When a freestanding (101)-oriented tetragonal Hf0.5Zr0.5O2 (P42/nmc) thin film with a thickness of 6 cation layers (indexed on a 3.6 × 3.6 × 5.2 Å cell, Hf and Zr in alternate planes, with 2 H2O taken up on each face, doped with 1 Ge for Hf per 45 Å² cell, dopants in the second cation layer at the face with the higher vacuum level before doping) is calculated with PBEsol on r2SCAN+rVV10 geometries (remark: the same calculation in r2SCAN+rVV10 missed its lab check), the Ge segregation energy relative to the film center, negative when favorable is -0.214 eV per Ge.